one fluorine atom introduced into the amorphous Ta₇₅Si₂₅ structure, single cell, highest saddle along the lowest-barrier percolating path, neighbours Ta at 2.14, 2.17, 2.29, 2.31 Å, no ZPE | RPBE on rescaled r²SCAN geometries (remark: not checked against measurements; for H in metallic glasses such barriers are mostly above the measured ones; a learned potential made the glass) | energy barrier to permeation per permeating atom measured from gas-phase F₂: -0.53 eV